Computed values

* a Si dangling bond (backed by three C) near the interface of nitrided SiO2 on the polar faces of 4H-SiC, 0.7 Å into the 4H-SiC from interface 1, the Si face, (0001), of 4H-SiC against nitrided SiO2, total charge 0, reaction: Si• + H2 → Si-H + H: LC-ωPBE (remark: one path at one site in one model; the same calculation in HSE06 missed its lab check) EIS relative to neutral DB + H2(g) 0.23 eV, transition-state energy relative to the isolated neutral dangling bond and gas-phase H2 0.80 eV, total-energy change from separated reactants to separated products 0.57 eV
* SiO2 on Si(001) (model 2), Si dangling bond (backed by three Si, a centre of the Pb family) near the interface, 1.1 Å into the Si from interface 1, total charge 0, reaction: Si• + H2 → Si-H + H: HSE06 hybrid DFT (remark: one path at one site in one model; the released atom ends up bonded, not free; this method missed its lab check) EIS relative to neutral DB + H2(g) 0.20 eV, transition-state energy relative to the isolated neutral dangling bond and gas-phase H2 1.10 eV, total-energy change from separated reactants to separated products 1.19 eV
* a Si dangling bond (backed by three N) near the interface of Si3N4 on GaN(1-100), 5.0 Å into the amorphous Si3N4 from interface 2, total charge 0, reaction: Si• + H2 → Si-H + H: RPBE (remark: one path at one site in one model; the released atom ends up bonded, not free; an end point may not be fully relaxed; the bonds that change differ from those named; not checked against measurements) EIS relative to neutral DB + H2(g) 1.02 eV, total-energy change from separated reactants to separated products 1.10 eV